DFT results

1. an O vacancy near the interface of amorphous SiO2 on monolayer MoS2, 3.2 Å into the amorphous SiO2 from interface 2, at a site bonded to 2 Si: HSE06+D3(BJ) (remark: one site in one model; shallow levels aren't counted) lowest-energy charge state throughout the monolayer MoS2 gap 0.00 e
2. V_O–F pair near the amorphous Al2O3/1L MoS2 heterointerface, 1.5 Å into the amorphous Al2O3 from interface 1: HSE06+D3(BJ) (remark: one site in one model; shallow levels aren't counted) lowest-energy charge state throughout the monolayer MoS2 gap 1 e